1. intermediate in the gas-phase exchange of ligands between NbF5 and Ga(CH3)3 to give Nb(CH3)F4 and Ga(CH3)2F, on the singlet surface, new bonds made with the old ones still present: ωB97X-D3(BJ) ΔS with respect to the free reactants at 298 K and 1 bar -172.8 J/(mol K), total Hirshfeld charge of the reactant 1 fragment -0.11 e